La$_2$Al$_2$Se (space group No. 166) by DFT (r2SCAN) => unit-cell parameter a 4.388 Å, cell length c 24.27 Å, density 5.055 g/cm3, avg. NN distance r$_{NN}$ 2.886 Å, minimum distance between any two atoms 2.550 Å